Computed values

## CaCoSi2 in P21/m
PBEsol+DMFT at 600 K with a fixed double counting, paramagnetic results
paramagnet's gap by DMFT: 0.0 eV
mass enhancement by DMFT: 1.15
electronic heat capacity coefficient γ by DMFT, per formula unit: 3.6 mJ/(mol K²)
largest instantaneous local moment along one axis by DMFT: 1.33 μB
paramagnet's largest lasting local moment along one axis by DMFT: 0.08 μB

## Li6PdZn2 in R-3m, (11-20) surface
DFT (r2SCAN) results
surface energy: 0.68 J/m²

## V3W3Si2 in R32
PBEsol+DMFT at 600 K with a fixed double counting results
magnetic ions' share of the states at the poorer edge of the gap by DMFT, taken as 0 if there is no gap or a wide band sets it: 0.00 %

## Cu2GaBS4 in I-4
DFT (r2SCAN) results
net moment: 0.00 μB per atom

## Ba2Cu3O5 in Cmmm
DFT (r2SCAN) results
net moment: 0.00 μB per atom

## sinoite (disilicon dinitride oxide)
DFT (r2SCAN) results
net moment: 0.00 μB per atom

## HfWO4 in Cmmm
hybrid DFT (HSE06) results
theoretical band gap: 1.19 eV

## HfNb5C6 in C2/m
the RPA on formation and cohesion (on r2SCAN's orbitals) results
cohesive energy by the RPA: 7.72 eV per atom
formation energy by the RPA: -0.74 eV per atom